formula	space group	functional	result
Y$_{2}$Zn$_{16}$Si	No. 160	DFT-r2SCAN	reflectivity (450 nm) 67 %; reflectivity (550 nm) 63 %; reflectivity (633 nm) 60 %; reflectivity (650 nm) 60 %
NbCoRhZn	No. 216	r2SCAN + SOC	magnetocrystalline anisotropy K -1.01 MJ/m³; E$_{MAE}$ -0.35 meV per magnetic atom
Zr$_{6}$In$_{5}$Al	No. 71	DFT-r2SCAN	average partial charge on zirconium by Bader partitioning 0.86 e; average partial charge on indium by Bader partitioning -0.91 e; average partial charge on aluminum by Bader partitioning -0.64 e
LaY$_{5}$Ag$_{4}$	No. 123	DFT-r2SCAN	enthalpy of formation -0.2 eV atom⁻¹
HfNb5	Cmmm	DFT-r2SCAN	5d-projected local density of states at the Fermi level per eV per hafnium atom 1.24; 4d-projected local density of states at the Fermi level per eV per niobium atom 1.28
Ca$_{3}$LaRhO$_{6}$	No. 167	DFT-r2SCAN	enthalpy of formation -2.7 eV atom⁻¹
AgZn$_{2}$AlS$_{4}$	No. 121	DFT-r2SCAN	energy separation between the two highest valence bands 0.06 eV
Mg$_{2}$Ir$_{2}$Sn	No. 15	DFT-r2SCAN	5d-projected local density of states at the Fermi level per eV per iridium atom 0.29; 5s-projected local density of states at the Fermi level per eV per tin atom 0.013; 5p-projected local density of states at the Fermi level per eV per tin atom 0.18
CaYGa4	P6/mmm	DFT-r2SCAN	real part of the dielectric function at 633 nm 1.2; imaginary relative permittivity (2nk) at 633 nm 18
MgCu4In	F-43m	DFT-r2SCAN	enthalpy of formation -0.1 eV atom⁻¹
Ti$_{5}$B$_{2}$P	No. 140	DFT-r2SCAN	net magnetic moment μ 0.0 Bohr magnetons per atom
MnPdRuO$_{6}$	No. 15	r2SCAN+U	calculated bandgap 0.4 eV
Cu$_{2}$NiPSe$_{4}$	No. 1	DFT-HSE06	calculated minimum vertical gap between the valence and conduction bands 0.56 eV
Ti$_{2}$Rh$_{9}$Cu	No. 123	DFT-r2SCAN	spectral position of the reflectivity minimum 560 nm; dip reflectance 67 %
Fe2O2(TeO3)	P21/c	r2SCAN+U	avg. Bader vol. (Fe) 7.7 Å³; avg. Bader vol. (Te) 18.2 Å³; avg. Bader vol. (O) 13.4 Å³
BiAlTeO$_{6}$	No. 163	DFT-r2SCAN	avg. Bader vol. (Bi) 17.8 Å³; avg. Bader vol. (Al) 3.2 Å³; avg. Bader vol. (Te) 8.4 Å³; avg. Bader vol. (O) 13.8 Å³